Calculated properties

Formula	Space group	System	Functional	Remark	Result	lab value
SeS	#123	(001)-oriented surface, 8.2 Å film	LDA	-	density of states within about 0.2 eV of the Fermi level 0.546 states/eV per atom	-
MoTiN₂	#187	(11-20)-oriented surface, 4.3 Å film	LDA	doubtful: it includes the strain energy of another functional's geometry	surface energy 3.27 J/m2	-
In₂AuAg₅	#21	-	PBEsol	-	density 11.30 g/cm³; mean distance to the nearest neighbour 2.908 Å; lattice constant a 5.815 Å; lattice constant b 8.370 Å; lattice constant c 5.833 Å; mean distance from Au to its 12 nearest neighbours 2.928 Å	-
D03 AlCu₃	-	(110)-oriented surface, 6.2 Å film	r2SCAN	-	density of states within about 0.2 eV of the Fermi level 0.309 states/eV per atom	-
MoTaCN	#156	(11-20)-oriented surface, 5.8 Å film	PET-OMat-S (machine-learned potential)	-	surface energy 2.01 J/m2	-
C₃Si₅	#160	-	non-SCC DFTB (tight binding)	doubtful: it relaxed to a cell whose proportions differ from the given one's by over 8%	volume 14.9 Å³/atom	-
Ruddlesden–Popper Sr3Ti2O7	I4/mmm	Y substituting for Sr (12-fold site), 1 in 6	PBE	-	lattice constant a 3.926 Å; lattice constant c 20.43 Å; mean distance from the doped site to its 12 nearest neighbours 2.730 Å; change in volume per atom -0.647 %	-
Co₃Fe	#187	(11-20)-oriented surface, 4.9 Å film	PBEsol	doubtful: the cells may differ in a second way, such as a distortion that only some of them made, so their differences needn't come from the stated change	net magnetic moment 1.98 μB/atom	-
MgSn2Br6	P-31m	-	PBEsol	-	lattice constant a 7.115 Å; lattice constant c 6.295 Å; density 4.459 g/cm³; mean distance to the nearest neighbour 2.754 Å; mean distance from Sn to its 6 nearest neighbours 2.960 Å	-
MoWSe₃Te	#12	ultrathin sheet, 1 layer	r²SCAN+D3(BJ)	-	cleavage energy 0.44 J/m2	-
L11 CuNi	-	neutral Ni vacancy, 32-atom cell	PBEsol	-	mean outward shift of the defect site's first shell of neighbours -0.019 Å; largest shift of a host atom 0.037 Å	-
Be₅O₄S	#160	Se replacing S, 1 in 4	PBEsol	-	substitution energy 1.95 eV	-
spinel Rh₂MgO₄	#227	Cu replacing Mg, 1 in 8	r2SCAN	doubtful	net spin moment of the cell 1 μB	-
Hg₂CdMg₂S₂Te₃	#8	-	r2SCAN	-	hole mass (harmonic mean over directions) 0.474 m_e	-
Sr2HfTiO6	I4/m	Nb substituting for Hf, 1 in 4	PBEsol	-	lattice constant a 5.591 Å; lattice constant c 8.031 Å; mean distance from the doped site to its 6 nearest neighbours 1.998 Å; change in volume per atom -0.521 %	-
AlAgKF₅	#47	-	GW (G0W0@PBE)	-	theoretical band gap 6.84 eV	-
CsBrF	#139	-	LDA	doubtful: it includes the strain energy of another functional's geometry	formation energy -2.09 eV/atom	-
ZrSSe	P63mc	sheet, 1 layer	LDA	-	theoretical smallest direct gap 1.073 eV	-
CdMg₃	#221	-	PBE	doubtful: it includes the strain energy of another functional's geometry	formation energy -0.04 eV/atom	CdMg3 (D019, P63/mmc): formation enthalpy = -22 kJ/mol
Al₂InP₂As	#156	(11-20)-oriented surface, 4.0 Å film	HSE06@PBE	-	ionization energy 6.14 eV	-
TaPO₅	#129	(100)-oriented surface, 9.7 Å film	PET-MAD-S 1.6 (machine-learned potential)	-	surface energy 1.50 J/m2	-
Mo₂Se₃Te	#156	As replacing Te, 1 in 4	WC	doubtful	net spin moment of the cell 0.030 μB; largest spin moment on one atom 0.005 μB	-
Sn₃GeTe₂S₂Se₄	-	ultrathin sheet	PBE	doubtful: it includes the strain energy of another functional's geometry	formation energy -0.18 eV/atom	-
WS₂	#194	neutral interstitial Li, 24-atom cell, W-rich	LDA	doubtful: it includes the strain energy of another functional's geometry	formation energy -0.34 eV	-